Calculations on FeCoB (Ima2) (+3% biaxial (001) strain at constant perpendicular cell length) with DFT-PBEsol yield a nearest-neighbor distance averaged over all atoms of 2.139 Å, a shortest B–neighbor distance in the first coordination shell of 2.130 Å and a longest center-to-vertex distance in the B coordination polyhedron of 2.185 Å.